Calculated properties

Calculations on Si on Ga's site next to a vacancy of Ga in wurtzite GaN in P63mc (charge 0, spin 1, about C1 symmetry, nucleus: Si with 4 N at 1.70 to 1.80 Å, part of the defect, 5.15 Å from the atom with the most spin) with PBEsol on HSE06 geometries (remark: the ground state is unsure; the isotropic part lacks core polarization) yield an isotropic ²⁹Si hyperfine coupling a of 0.26 MHz and an axial ²⁹Si hyperfine coupling b (A∥ = a + 2b) of -0.12 MHz.

Calculations on the O interstitial at the Σ5 (310)[001] symmetric tilt GB of CsCl-structured RuAl (solute coverage 1.18 atoms/nm²) with LAK + Landauer transport (remark: the same calculation in r2SCAN missed its lab check on pure metals' clean boundaries) yield a specific resistance added to the clean boundary's of 0.4 fΩ m², a specific resistance of 2.95 fΩ m², a mean electron reflection probability of 79.4 % and a Landauer conductance per area of 0.2686 ×10¹⁵ S/m².

With r²SCAN-D4//rev-vdW-DF2, we obtain for solid W(C4H6)3 (C4H6 has SMILES C=CC=C) (molecular crystal, SG P63/m, 2 f.u./primitive cell, hypothetical packing from the Mo analog, disordered structure modeled as ordered) (remark: the same calculation in rev-vdW-DF2 missed its lab check on differences between like compounds; melting and decomposition are ignored; this method overstates metal-organics' vapor pressures, on average over tenfold) a log10 of the vapor pressure in Pa (25 °C) of 0.2, a log10 of the vapor pressure in Pa (75 °C) of 2.3, a log10 of the vapor pressure in Pa (125 °C) of 3.8, a log10 of the vapor pressure in Pa (175 °C) of 4.9 and a sublimation temperature at a vapor pressure of 1 Torr of 344 K.

Calculations on a Ti-on-C substitution (Ti_C) in 4H-carborundum in #186 (substitutional site 2b, coordination number 4 with Si ligands, mean bond length at the site 1.88 Å) with HSE06 yield a distance from the Ti atom to its nearest neighbour, Si (charge 0) of 2.17 Å, a displacement of the Ti atom from the lattice site (charge 0) of 1.27 Å, a distance from the Ti atom to its nearest neighbour, Si (charge -1) of 2.17 Å and a displacement of the Ti atom from the lattice site (charge -1) of 1.17 Å.

With scalar-relativistic r²SCAN, we obtain for an isolated pair of neutral P and Ga atoms (lowest electronic state found) an energy of the next electron configuration found above the lowest (0.4 Å apart) of 0.23 eV, an energy of the next electron configuration found above the lowest (0.45 Å apart) of 0.12 eV, an energy of the next electron configuration found above the lowest (1.6 Å apart) of 0.85 eV, an energy of the next electron configuration found above the lowest (1.8 Å apart) of 0.02 eV and an energy of the next electron configuration found above the lowest (2 Å apart) of 0.64 eV.

Calculations on the gas-phase dissociative electron attachment e⁻ + PhNO2 → Ph + NO2⁻ (parent molecule: nitrobenzene) with CCSD(T)//ωB97X-D3(BJ) (remark: not checked against measurements) yield a thermochemical threshold energy at 0 K of 0.89 eV.

Calculations on a surface O atom (bonded to 3 Mo, and to Ga of the adsorbate; 0.2 Å above the adsorbate-free surface's top heavy atom; one of 2 alike) beside reacted GaMe3 (split into C2H6Ga (on O) and CH3 (on Mo)) on Mo(110) slab with a p(2×1) array of O adatoms in threefold-coordinated hollows (½ monolayer) (0.89 nm⁻² coverage) with RPBE ΔSCF on r²SCAN+rVV10 geometries (remark: its lab check passed, but had no case like this; other products may be lower) yield a core-level O 1s binding energy (from the Fermi level, calibrated to one measured line) of 530.69 eV.

Calculations on the gas-phase dissociation SnCl3(NEtMe)⁻ → SnCl2(NEtMe) + Cl⁻ with ωB97M-V//ωB97X-D3(BJ) (remark: not checked against measurements) yield a dissociation energy at 0 K of 1.66 eV.